PBEsol run on Al on Hf's site in a stack of monoclinic HfO2(010) between TiN(001) electrodes with 7.5 more O per nm², distance to the outermost electrode plane 3.4 Å, interface 1, in HfO2 (monoclinic), coordination 7 O, sheet density 9.4×10¹³ cm⁻² (remark: one site in one model; the defect moves or rebonds away from this site; includes a wider rearrangement of the stack; another form of the defect shifts it differently; only its sign was checked against measurements) finished: change in the barrier to electrons at the gate electrode (positive when the effective work function goes up) = 0.06 eV